formula & system & functional & remark & result \\
\hline
a-In–Ga–Zn–O with cation ratio In:Ga:Zn = 1:1:4 & O atom (bonded to 1 In, 1 Ga and 2 Zn at 1.87 to 2.28 Å), non-defective cell, melt-quench realization 6 & LAK on r2SCAN geometries & such values missed their lab check; a learned potential made the glass & electric quadrupole coupling constant C_Q of the O-17 nucleus 1.49 MHz \\
non-crystalline Ga-Zn oxide of metal composition Ga:Zn = 1:5 & O atom (bonded to 1 Ga and 3 Zn; to 1 Ga and 2 Zn without the defect; 3.03 Å from the defect) at an O vacancy with one H 2.5 Å away (charge -1; as H on metal; the missing O was bonded to 1 Ga and 3 Zn; the metals nearest to the vacant site are Ga at 1.6 Å, Zn at 1.6 Å, Zn at 1.7 Å, Zn at 2.5 Å and Ga at 3.2 Å) & r²SCAN & such values missed their lab check; a learned potential made the glass; metals trap two of the electrons, and in HSE06 such forms are almost never as stable as charge +1 & electric quadrupole coupling constant C_Q of the O-17 nucleus 3.11 MHz; asymmetry parameter of the nuclear quadrupole interaction 0.80 \\
non-crystalline Ga-Zn oxide of metal composition Ga:Zn = 5:1 & O atom (bonded to 2 Ga and 1 Zn; 3.14 Å from the defect) at interstitial H (charge +1; as a hydroxyl; nearest metals Ga at 2.5 Å, Ga at 2.6 Å, Ga at 2.6 Å, Ga at 2.7 Å and Ga at 3.3 Å) & HSE06 on r2SCAN geometries & such values missed their lab check; a learned potential made the glass; includes a lasting rearrangement of the glass & electric quadrupole coupling constant C_Q of the O-17 nucleus 3.96 MHz \\
non-crystalline In-Zn oxide of metal composition In:Zn = 1:2 & O atom (bonded to 1 In and 3 Zn at 1.97 to 2.21 Å), non-defective cell, melt-quench realization 7 & LAK on r2SCAN geometries & such values missed their lab check; a learned potential made the glass & electric quadrupole coupling constant C_Q of the O-17 nucleus 1.84 MHz \\